Computed values

According to HSE06 hybrid DFT, a sheet of PdPtBrCl3 (remark: doubtful: it includes the strain energy of another functional's geometry) has a mixing energy relative to isostructural PdPtCl4 and PdPtBr4 sheets of -2.122 meV per atom. According to GGA-PBEsol, a two-dimensional crystal of PdPtBr2Cl2 (remark: doubtful: the cell and its end members may not have kept one structure) has a mixing energy relative to isostructural PdPtCl4 and PdPtBr4 sheets of 0.827 meV per atom.